Calculated properties

wurtzite ZnO, platinum-for-zinc substitution, charge -1, spin 1/2, about Cs symmetry, nucleus: Pt with 3 O at 2.04 to 2.29 Å and 2 Zn at 2.67 to 2.68 Å, part of the defect and with the most spin
functional: hybrid DFT (HSE06)
remark: transition-metal guests' couplings missed their lab check; much of the isotropic part may be the PAW potential's error; the orbital term is left out, and may be large
principal ¹⁹⁵Pt hyperfine value (smallest in size): 3705 MHz
principal ¹⁹⁵Pt hyperfine value (middle in size): 4157 MHz
principal ¹⁹⁵Pt hyperfine value (largest in size): 4379 MHz
core-polarization part of the isotropic ¹⁹⁵Pt hyperfine coupling: -909 MHz